Computed values

PBE+D3(BJ) gives a neutral H interstitial in ZrTe2 (space group P-3m1) (27-atom cell, Te-rich) a formation energy of 0.37 eV.
PBE+D3(BJ) gives a neutral missing Cl atom (V_Cl) in NbS2Cl2 (space group C2/m) (30-site supercell, all Δμ = 0 relative to the elemental phases) a formation energy of 3.10 eV.
rev-vdW-DF2 gives a neutral missing N atom (V_N) (next to 6 Ti) in MoNbTi2N4 (space group P3m1) (32-site supercell, all Δμ = 0 relative to the elemental phases) (remark: doubtful: it includes the strain energy of another functional's geometry) a formation energy of 3.88 eV.
r²SCAN+rVV10+SOC predicts that a neutral missing Th atom (V_Th) in Th3Y (space group Pm-3m) (Th-rich limit, 32-atom supercell) (remark: doubtful: it includes the strain energy of another functional's geometry) has a formation energy of 2.27 eV.
MACE-MPA-0 (machine-learned potential) predicts that the neutral H interstitial (H_i) in CuAu-type PtNi (Pt-rich limit, 32-atom supercell) has a formation energy of 0.18 eV.
PBE+D4 predicts that a neutral C interstitial in rock-salt InN (space group Fm-3m) (32-atom cell, In-rich) (remark: doubtful: it includes the strain energy of another functional's geometry) has a formation energy of 3.63 eV.
SevenNet-l3i5 (machine-learned potential) predicts that a neutral Co antisite on the Ni site (Co_Ni) (site 2 of 2) in Ni3CoSi8 (space group Pmmm) (24-site supercell, all Δμ = 0 relative to the elemental phases) has a formation energy of -0.44 eV.
GGA-PBE gives a neutral missing Ru atom (V_Ru) in Al4CuRu (space group P4/mmm) (24-site supercell, all Δμ = 0 relative to the elemental phases) a formation energy of 2.58 eV.